Simulation summary

4H-SiC (P63mc), F on C's site next to Sc on Si's site, 4H polytype, charge +2, on the C site with 4 Si at 1.88 to 1.90 Å and the Si site with 4 C at 1.88 to 1.89 Å
functional: r2SCAN
remark: such values missed their lab check
initial-state Si 2p binding-energy shift from the perfect crystal (one atom 3.4 Å from the defect's centre): 0.57 eV
initial-state C 1s binding-energy shift from the perfect crystal (one atom 3.5 Å from the defect's centre): 1.15 eV
initial-state C 1s binding-energy shift from the perfect crystal (one atom 3.6 Å from the defect's centre): 1.22 eV
initial-state C 1s binding-energy shift from the perfect crystal (one atom 3.7 Å from the defect's centre, the lower in value of 2 sorts there): 0.97 eV
initial-state C 1s binding-energy shift from the perfect crystal (one atom 3.7 Å from the defect's centre, the higher in value of 2 sorts there): 1.18 eV